Calculated properties

DFT (PBEsol) gives MgZrAu (space group P4/nmm) a lowest optical phonon at the zone centre (negative if imaginary) of 58.58 cm⁻¹.

HSE06 hybrid DFT gives Pb2HfSnO6 (space group P4/mmm) a calculated band gap of 3.65 eV.

MACE-MPA-0 (machine-learned potential) predicts that La₈P₄Se₂S (space group C2/m, monoclinic) (uniaxial [010] strain of -1.6%) has a volume of 28.7 Å³/atom.

SOGGA gives Cr₃As (space group Pm3̄n, cubic) a volume of 11.5 Å³/atom.